First-principles data

| compound | space group | system | functional | remark | result | experiment |
|---|---|---|---|---|---|---|
| Ta2Sn4Pt2PSe15 | P3m1 | far pair | rVV10 | - | mean density of states in a window of roughly ±0.4 eV centred on E_F 0.372 states/eV per atom | - |
| ScAgCuIn | F-43m | (110) surface, 11.5 Å film | DFT-r2SCAN | - | mean nearest-neighbor separation 2.798 angstrom; geometric slab thickness excluding atomic radii 9.629 angstrom; min. internuclear distance 2.729 angstrom | - |
| Sc4CoCu3 | P4/mmm | (110) surface, 4.5 Å film | DFT-r2SCAN | - | computed band-gap energy 0.00 eV | - |
| Rb2ReBr6 | Fm-3m | - | mTASK | not the ground state | highest spin moment of any atom 2.846 Bohr magnetons | - |
| CaScIn6 | P4/mmm | neutral interstitial Ca, 32-atom cell, from the pure elements | mBEEF | doubtful: it includes the strain energy of another functional's geometry | formation energy E_f 1.92 eV | - |
| copper indium telluride | Pmn21 | - | DFT-HSE06 | doubtful | computed band-gap energy 0.34 eV | CuInTe2 (chalcopyrite, I-42d): band gap 1.01 eV |
| HfTiZr8In2 | C2/m | - | DFT-HSE06 | - | V/N 22.2 Å³ per atom | - |
| Pu2Ni2In | P4/mbm | (100) surface, 3.5 Å film | DFT-HSE06 | not the ground state | magnetization M 2.15 μB per atom | - |